{"compound": "ZnNiSi₂O₆", "space_group": "#15", "method": "HSE06, on the structure from r2SCAN+U, of the electrons alone, at long wavelengths", "refractive index": 1.745, "birefringence": 0.043}